At the HSE06 hybrid DFT level, a (110)-oriented surface of Ir₂FeMg (Fm3̄m) (4.3 Å thick film) (remark: doubtful: it includes the strain energy of another functional's geometry) shows a surface energy σ of 2.21 J m-2.
According to DFT-LDA, a (112̄0)-oriented surface of NaKPH (P3m1) (7.4 Å thick film) (remark: doubtful: it includes the strain energy of another functional's geometry) has a surface energy σ of 0.40 J m-2.
At the HSE06 hybrid DFT level, a (010)-oriented surface of ordered Cd₀.₂₅Zn₀.₇₅S₀.₇₅Se₀.₂₅ (Cm) (9.8 Å thick film) shows a surface energy σ of 0.36 J m-2.
According to HSE06 hybrid DFT, a (112̄0)-oriented surface of Ti₄Mg₂CN (P3̄m1) (7.6 Å thick film) (remark: doubtful: it includes the strain energy of another functional's geometry) has a surface energy σ of 2.08 J m-2.
According to r2SCAN meta-GGA, a (010)-oriented surface of SnAu₃Mg₂Sr₃ (Amm2) (6.7 Å thick film) has a surface energy σ of 0.81 J m-2.
According to DFT-LDA, a (101̄1)-oriented surface of strontium metatantalate (P3̄1m) (10.4 Å thick film) (remark: doubtful: it includes the strain energy of another functional's geometry) has a surface energy σ of 0.87 J m-2.
At the PET-OMat-S (machine-learned potential) level, the (010) surface of Sc2HfPd3Ge3 (Amm2) (17.4 Å film) shows a surface energy σ of 1.52 J m-2.
According to DFT (PBEsol), a (001)-oriented surface of NiZrGe (P4/nmm) (12.8 Å thick film) has a surface energy σ of 1.64 J m-2.
At the HSE03 level, the (110) surface of Zr3TiMo2N6 (C2/m) (8.9 Å film) (remark: doubtful: it includes the strain energy of another functional's geometry) shows a surface energy σ of 1.37 J m-2.
According to r2SCAN meta-GGA, a (112̄0)-oriented surface of PdIrBaO₆ (P312) (10.5 Å thick film) (remark: doubtful: it includes the strain energy of another functional's geometry) has a surface energy σ of 1.16 J m-2.
According to r2SCAN meta-GGA, a (100)-oriented surface of K₃F₂Br (Immm) (12.8 Å thick film) has a surface energy σ of 0.31 J m-2.
According to r2SCAN+D4+SOC, a (010)-oriented surface of KRbS (Pnma) (9.9 Å thick film) (remark: doubtful: it includes the strain energy of another functional's geometry) has a surface energy σ of 0.35 J m-2.
According to HSE06 hybrid DFT, a (112̄0)-oriented surface of ordered TiW₀.₅Mo₀.₅C₂ (R3m) (7.6 Å thick film) (remark: doubtful: it includes the strain energy of another functional's geometry) has a surface energy σ of 3.03 J m-2.
According to HISS, the (110) surface of Mg2Si3O8 (C2/m) (14.2 Å film) (remark: doubtful: it includes the strain energy of another functional's geometry) has a surface energy σ of 1.45 J m-2.
At the TM level, a (100)-oriented surface of Al₂GaN₃ (I4̄m2) (6.3 Å thick film) (remark: doubtful: it includes the strain energy of another functional's geometry) shows a surface energy σ of 2.36 J m-2.
At the DFT (PBEsol) level, a (110)-oriented surface of Zn₃Ni₂Pd (P4/mmm) (3.9 Å thick film) shows a surface energy σ of 1.71 J m-2.
According to DFT (PBEsol), a (112̄0)-oriented surface of Al₂VHf₃C₂ (P3m1) (7.9 Å thick film) has a surface energy σ of 2.45 J m-2.
At the MACE-MPA-0 (machine-learned potential) level, a (112̄0)-oriented surface of CuLuO₂ (R3̄m) (6.8 Å thick film) shows a surface energy σ of 1.01 J m-2.
According to DFT (PBEsol), a (101̄0)-oriented surface of Fe₂Ge (P6̄2m) (11.4 Å thick film) has a surface energy σ of 2.12 J m-2.
At the r2SCAN+SOC level, the (110) surface of LaAgZn2 (Fm-3m) (12.1 Å film) shows a surface energy σ of 0.92 J m-2.
At the DFT (PBEsol) level, a (001)-oriented surface of Nb₂HfGe (Cmcm) (6.1 Å thick film) shows a surface energy σ of 2.45 J m-2.
At the DFT (PBEsol) level, the (10-10) surface of GdCuIn (P-62m) (6.4 Å film) shows a surface energy σ of 1.40 J m-2.
According to DFT (PBEsol), a (001)-oriented surface of SnFe₈ (I4/mmm) (5.3 Å thick film) has a surface energy σ of 2.58 J m-2.
At the PET-OMat-S (machine-learned potential) level, a (001)-oriented surface of TaHf₄N₄ (I4/m) (4.5 Å thick film) shows a surface energy σ of 1.38 J m-2.